gallium(III) nitride (GaN), vacant N site adjacent to P replacing N, at the energy minimum of the migration path | DFT (r2SCAN) (remark: a rival form or path lies close; a doubtful electronic state; not checked against measurements) | lowest principal value of the elastic dipole (positive if it expands the crystal) (charge +1, Fermi level at the valence band top) 12.4 eV | middle principal value of the elastic dipole (positive if it expands the crystal) (charge +1, Fermi level at the valence band top) 17.2 eV | highest principal value of the elastic dipole (positive if it expands the crystal) (charge +1, Fermi level at the valence band top) 18.4 eV
α-aluminum oxide, Au replacing Al, minimum-energy configuration at every charge state | DFT (r2SCAN) (remark: the supercell may bias an open shell's anisotropy; not checked against measurements) | lowest principal value of the elastic dipole (positive if it expands the crystal) (charge 0) 16.2 eV | middle principal value of the elastic dipole (positive if it expands the crystal) (charge 0) 19.0 eV | highest principal value of the elastic dipole (positive if it expands the crystal) (charge 0) 19.0 eV
4H-silicon carbide, interstitial Ir, minimum-energy configuration at every charge state | DD-r²SCAN (remark: not checked against measurements) | lowest principal value of the elastic dipole (positive if it expands the crystal) (charge -1, Fermi level at the valence band top) 20.9 eV | middle principal value of the elastic dipole (positive if it expands the crystal) (charge -1, Fermi level at the valence band top) 26.7 eV | highest principal value of the elastic dipole (positive if it expands the crystal) (charge -1, Fermi level at the valence band top) 40.9 eV
polar orthorhombic hafnia (space group Pca2₁, no. 29), interstitial H adjacent to N replacing O, minimum-energy configuration at every charge state | DD-r²SCAN (remark: not checked against measurements) | lowest principal value of the elastic dipole (positive if it expands the crystal) (charge 0) 1.4 eV | middle principal value of the elastic dipole (positive if it expands the crystal) (charge 0) 4.2 eV | highest principal value of the elastic dipole (positive if it expands the crystal) (charge 0) 5.4 eV
diamond cubic Si (space group Fd-3m), Bi on Si's site next to interstitial H, in its lowest form at each charge | hybrid DFT (HSE06) | lowest principal value of the elastic dipole (positive if it expands the crystal) (charge 0) 9.4 eV | middle principal value of the elastic dipole (positive if it expands the crystal) (charge 0) 9.4 eV | highest principal value of the elastic dipole (positive if it expands the crystal) (charge 0) 11.5 eV
WC-type tantalum mononitride, Pt replacing Ta | DFT-PBEsol (remark: not checked against measurements) | lowest principal value of the elastic dipole (positive if it expands the crystal) 0.6 eV | middle principal value of the elastic dipole (positive if it expands the crystal) 5.8 eV | highest principal value of the elastic dipole (positive if it expands the crystal) 5.8 eV
quartz (silicon dioxide) (space group P3₂21, no. 154), interstitial B, minimum-energy configuration at every charge state | DD-r²SCAN (remark: not checked against measurements) | lowest principal value of the elastic dipole (positive if it expands the crystal) (charge -1, Fermi level at the valence band top) -1.6 eV | middle principal value of the elastic dipole (positive if it expands the crystal) (charge -1, Fermi level at the valence band top) 6.0 eV | highest principal value of the elastic dipole (positive if it expands the crystal) (charge -1, Fermi level at the valence band top) 15.0 eV
bixbyite yttria, interstitial Ge, at the energy minimum of the migration path | hybrid DFT (HSE06) (remark: not checked against measurements) | lowest principal value of the elastic dipole (positive if it expands the crystal) (charge +4, Fermi level at the valence band top) 19.6 eV | middle principal value of the elastic dipole (positive if it expands the crystal) (charge +4, Fermi level at the valence band top) 21.2 eV | highest principal value of the elastic dipole (positive if it expands the crystal) (charge +4, Fermi level at the valence band top) 24.3 eV
monoclinic gallium(III) oxide, Pt replacing Ga, minimum-energy configuration at every charge state | hybrid DFT (HSE06) (remark: not checked against measurements) | lowest principal value of the elastic dipole (positive if it expands the crystal) (charge +1, Fermi level at the valence band top) 1.1 eV | middle principal value of the elastic dipole (positive if it expands the crystal) (charge +1, Fermi level at the valence band top) 3.6 eV | highest principal value of the elastic dipole (positive if it expands the crystal) (charge +1, Fermi level at the valence band top) 4.5 eV
aluminum nitride (AlN), Si replacing Al adjacent to Si replacing Al, minimum-energy configuration at every charge state | DD-r²SCAN (remark: the pair may not be bound; not checked against measurements) | lowest principal value of the elastic dipole (positive if it expands the crystal) (charge +2, Fermi level at the valence band top) -16.1 eV | middle principal value of the elastic dipole (positive if it expands the crystal) (charge +2, Fermi level at the valence band top) -15.9 eV | highest principal value of the elastic dipole (positive if it expands the crystal) (charge +2, Fermi level at the valence band top) 3.8 eV
bixbyite indium(III) oxide, S replacing O, minimum-energy configuration at every charge state | DD-r²SCAN (remark: not checked against measurements) | lowest principal value of the elastic dipole (positive if it expands the crystal) (charge 0) 11.6 eV | middle principal value of the elastic dipole (positive if it expands the crystal) (charge 0) 14.1 eV | highest principal value of the elastic dipole (positive if it expands the crystal) (charge 0) 21.4 eV
diamond-cubic Ge (space group Fd-3m), Ru on Ge's site, in its lowest form at each charge | DD-r²SCAN | lowest principal value of the elastic dipole (positive if it expands the crystal) (charge -1, Fermi level at the valence band top) -3.6 eV | middle principal value of the elastic dipole (positive if it expands the crystal) (charge -1, Fermi level at the valence band top) -3.0 eV | highest principal value of the elastic dipole (positive if it expands the crystal) (charge -1, Fermi level at the valence band top) 3.4 eV